First-principles data

At the PBE level, CuO in I4/mmm shows a net magnetic moment of 0.00 μB per atom.
According to optB86b-vdW, HoYO3 in R32 (remark: 4f moments left out) has a net magnetic moment of 0.00 μB per atom.
At the PBE level, ordered DyOI$_{0.5}$Br$_{0.5}$ in Pmma (remark: 4f moments left out) shows a net magnetic moment of 0.00 μB per atom.
According to r2SCANh, Cs$_2$NaSb in P6$_3$/mmc has a net magnetic moment of 0.00 μB per atom.
According to PBE, AsLaNdTe in P2$_1$/m (remark: 4f moments left out) has a net magnetic moment of 0.00 μB per atom.
According to r2SCAN+rVV10, C$_3$HfOTa$_5$ in R-3m has a net magnetic moment of 0.00 μB per atom.
According to PBE, AuBr$_4$Rb in C2/c has a net magnetic moment of 0.00 μB per atom.
According to r2SCAN, BFeMn in Ima2 has a net magnetic moment of 1.60 μB per atom.
At the r2SCAN level, GeLi$_4$PbPd$_2$ in I-42d shows a net magnetic moment of 0.00 μB per atom.
According to PBE, L21 GaNbNi$_2$ has a net magnetic moment of 0.00 μB per atom.
At the r2SCAN level, CNb$_2$P MAX phase shows a net magnetic moment of 0.00 μB per atom.
According to r2SCAN+rVV10, RbTlO2 in R-3m has a net magnetic moment of 0.00 μB per atom.
According to r2SCANh, BMg$_2$NbO$_6$ in R3 has a net magnetic moment of 0.00 μB per atom.
According to r2SCAN, Co$_2$H$_3$ in C2/m has a net magnetic moment of 0.00 μB per atom.
According to r2SCAN, BCoRe in P-62m has a net magnetic moment of 0.47 μB per atom.
At the r2SCAN+rVV10 level, CoC4N3 in C2/m shows a net magnetic moment of 0.00 μB per atom.
According to r2SCAN, Br$_6$Cl$_2$Li$_6$Pd in Fm-3m has a net magnetic moment of 0.00 μB per atom.
At the r2SCAN+rVV10 level, TlAuSe2 in P4/mbm shows a net magnetic moment of 0.00 μB per atom.
At the r2SCAN+U level, MnO$_6$Sr$_2$V in Fm-3m shows a net magnetic moment of 0.00 μB per atom.
According to r2SCAN, AuCdGd in P-62m has a net magnetic moment of 2.51 μB per atom.
According to r2SCAN+rVV10, Y3O4Cl in R-3m has a net magnetic moment of 0.00 μB per atom.
At the r2SCAN+U level, Cl$_3$CoRb in Pm-3m shows a net magnetic moment of 0.00 μB per atom.
According to r2SCAN, Al$_4$GdLuSc$_2$ in Pmmm has a net magnetic moment of 0.90 μB per atom.
At the PBE level, I$_2$La$_2$Te in P-3m1 shows a net magnetic moment of 0.00 μB per atom.